Q: What does GGA-PBEsol give for the (010) facet of monoclinic CrPd₂Au₆ in C2/m (6.0 Å film) (remark: not the ground state; doubtful)?
A: The degree of spin polarisation around EF is 42.66 %.